DFT results

At the the study of a defect (r2SCAN, against HSE06's band edges) level, O vacancy in Ruddlesden-Popper SrLa2Al2O7 (space group I4/mmm) shows a mid-gap defect formation enthalpy ΔH<sub>f</sub>(V_O) under extreme oxygen-poor growth conditions of -1.91 eV. According to the study of a defect (r2SCAN, against HSE06's band edges), an O monovacancy in In21 Li17 O40 (space group #1) has a mid-gap defect formation enthalpy ΔH<sub>f</sub>(V_O) under extreme oxygen-poor growth conditions of -1.28 eV. At the the study of a defect (r2SCAN, against HSE06's band edges) level, an O monovacancy in O4 Sn1 Ti1 (space group #65) shows a mid-gap defect formation enthalpy ΔH<sub>f</sub>(V_O) under extreme oxygen-poor growth conditions of -0.49 eV. At the the study of a defect (r2SCAN, against HSE06's band edges) level, an O monovacancy in Hf1 O5 Y2 (space group #62) shows a mid-gap defect formation enthalpy ΔH<sub>f</sub>(V_O) under extreme oxygen-poor growth conditions of -2.35 eV.